GGA-PBE gives hexagonal Hf<sub>3</sub>AsPS<sub>3</sub> [P-6] (remark: doubtful: it includes the strain energy of another functional's geometry) an energy relative to the composition-weighted average of Hf<sub>3</sub>As<sub>2</sub>S<sub>3</sub> and Hf<sub>3</sub>P<sub>2</sub>S<sub>3</sub> in their P-62m forms of -1.659 meV atom⁻¹.